First-principles data

Compound & System & Functional & Remark & Result \\
\hline
wet-etch step in which aqueous OH⁻ breaks the SiH(OH)-Si bond on a Si(100)-like edge of the H-capped Si10 cage & 3 extra explicit H2O, [etchant] = 1 M, associative pathway & ωB97M-V/C-PCM//B3LYP-D4 & this method missed its lab check & Gibbs energy of the reactant complex relative to the separated reactants (25 °C) -21.1 kJ/mol; Gibbs energy of the first transition state relative to the separated reactants (Si-O forms and H transfer, 25 °C) 35.4 kJ/mol; Gibbs energy of the first intermediate relative to the separated reactants (adduct, 25 °C) -4.1 kJ/mol; Gibbs energy of the second transition state relative to the separated reactants (Si-Si breaks, 25 °C) 15.3 kJ/mol; Gibbs energy of the second intermediate relative to the separated reactants (with the bond broken and a new group on the center, 25 °C) -32.6 kJ/mol; Gibbs energy of the third transition state relative to the separated reactants (H transfer, 25 °C) -13.8 kJ/mol \\
reaction of HF with Si(OSiH3)F2–OSiH3 (model compound for SiO2) that cleaves the Si–O linkage in aqueous solution & 4 extra explicit H2O, [etchant] = 1 M, associative pathway & r2SCAN-D4/SMD//B3LYP-D4 & this method missed its lab check & Gibbs energy of the reactant complex relative to the separated reactants (25 °C) 21.5 kJ/mol; Gibbs energy of the first transition state relative to the separated reactants (Si-F forms, 25 °C) 29.2 kJ/mol; Gibbs energy of the first intermediate relative to the separated reactants (adduct, 25 °C) 10.3 kJ/mol; Gibbs energy of the second transition state relative to the separated reactants (Si-O forms, 25 °C) 36.6 kJ/mol; Gibbs energy of the second intermediate relative to the separated reactants (adduct, 25 °C) 31.7 kJ/mol; Gibbs energy of the third intermediate relative to the separated reactants (adduct, 25 °C) 28.8 kJ/mol \\
the aqueous cleavage of the Si-N bond of Si(NH2)3-NH2 (a cluster model of silicon nitride) by HF2⁻ & 3 further explicit waters, etchant at 1 mol/L, associative path & ωB97M-V/SMD//B3LYP-D4 & this method missed its lab check & Gibbs energy of the reactant complex relative to the separated reactants (25 °C) 19.1 kJ/mol; Gibbs energy of the first transition state relative to the separated reactants (Si-F forms, 25 °C) 31.9 kJ/mol; Gibbs energy of the first intermediate relative to the separated reactants (adduct, 25 °C) -24.0 kJ/mol; Gibbs energy of the second intermediate relative to the separated reactants (adduct, 25 °C) -24.1 kJ/mol; Gibbs energy of the second transition state relative to the separated reactants (Si-N breaks, 25 °C) -1.2 kJ/mol; Gibbs energy of the product complex relative to the separated reactants (25 °C) -64.7 kJ/mol \\
the aqueous cleavage of the Zn-O bond of Zn(OH)(H2O)2-OSn(OH)3 (a cluster model of an oxide of In, Ga, Zn or Sn, such as IGZO or ITO) by HF & 3 further explicit waters, etchant at 1 mol/L, a path on which the metal first binds the new group & LC-ωPBE-D3(BJ)/SMD//B3LYP-D4 & this method missed its lab check; includes the metal's uptake of water; the metal may hold too few waters; forms with a further bridge, which can be much lower, were left out & Gibbs energy of the reactant complex relative to the separated reactants (25 °C) -94.8 kJ/mol; Gibbs energy of the first transition state relative to the separated reactants (Zn-F forms, 25 °C) -74.9 kJ/mol; Gibbs energy of the intermediate relative to the separated reactants (with the bond whole and a new group other than water on the metal, 25 °C) -106.0 kJ/mol; Gibbs energy of the second transition state relative to the separated reactants (Zn-O breaks, 25 °C) -61.6 kJ/mol; Gibbs energy of the product complex relative to the separated reactants (25 °C) -84.3 kJ/mol \\
H3PO4-assisted aqueous reaction of H2O with the ring cluster Si(NH2)2NH(SiH2NH)2 (a model of silicon nitride) that breaks the Si–N bond of Si(NH2)2-NH & 3 extra explicit H2O, [etchant] = 1 M, associative pathway & LC-ωPBE-D3(BJ)/SMD//B3LYP-D4 & this method missed its lab check & Gibbs energy of the reactant complex relative to the separated reactants (25 °C) -23.7 kJ/mol; Gibbs energy of the first transition state relative to the separated reactants (Si-O forms, 25 °C) 17.5 kJ/mol; Gibbs energy of the first intermediate relative to the separated reactants (adduct, 25 °C) 3.2 kJ/mol; Gibbs energy of the second intermediate relative to the separated reactants (adduct, 25 °C) -46.1 kJ/mol; Gibbs energy of the third transition state relative to the separated reactants (H transfer, 25 °C) -27.0 kJ/mol; Gibbs energy of the third intermediate relative to the separated reactants (adduct, 25 °C) -38.6 kJ/mol \\
aqueous cleavage of the As-O bond of As(OH)2-OAs(OH)2 (a cluster model of the native oxide of a III-V compound of As) by acid hydrolysis with H3O⁺ & 3 extra explicit H2O, [etchant] = 1 M, associative pathway & PBE0-D3(BJ)/SMD//B3LYP-D4 & this method missed its lab check; probably too high, as the hydronium must stay beside the bond & Gibbs energy of the reactant complex relative to the separated reactants (25 °C) 5.9 kJ/mol; Gibbs energy of the intermediate relative to the separated reactants (adduct, 25 °C) 57.8 kJ/mol; Gibbs energy of the product complex relative to the separated reactants (25 °C) 15.0 kJ/mol \\
aqueous oxidation of the Si-Si bond of SiH3-SiH3 (a cluster model of silicon) by peracetic acid with HF & microsolvated by 3 additional waters, 1 M etchant with its components preassociated, oxidation in a single step & LC-ωPBE-D3(BJ)/SMD//B3LYP-D4 & this method missed its lab check & Gibbs energy of the reactant complex relative to the separated reactants (25 °C) 22.2 kJ/mol; Gibbs energy of the transition state relative to the separated reactants (2 Si-O bonds form, Si-Si breaks, O-O breaks and 4 H transfers, 25 °C) 135.1 kJ/mol; Gibbs energy of the product complex relative to the separated reactants (25 °C) -474.3 kJ/mol \\
hydrolysis of SiF3–OSiH3 (a cluster mimicking SiO2) at the Si–O bond promoted by H3PO4(aq) & 3 extra explicit H2O, [etchant] = 1 M, associative pathway & LC-ωPBE-D3(BJ)/SMD//B3LYP-D4 & this method missed its lab check & Gibbs energy of the reactant complex relative to the separated reactants (25 °C) 19.9 kJ/mol; Gibbs energy of the first transition state relative to the separated reactants (Si-O forms, 25 °C) 41.3 kJ/mol; Gibbs energy of the first intermediate relative to the separated reactants (adduct, 25 °C) 13.0 kJ/mol; Gibbs energy of the second intermediate relative to the separated reactants (adduct, 25 °C) 23.5 kJ/mol; Gibbs energy of the third intermediate relative to the separated reactants (adduct, 25 °C) 24.7 kJ/mol; Gibbs energy of the fourth transition state relative to the separated reactants (Si-O breaks, 25 °C) 50.2 kJ/mol \\